Computed values

ScRu3Au in P2/c / r2SCAN / enthalpy of formation: -0.33 eV atom⁻¹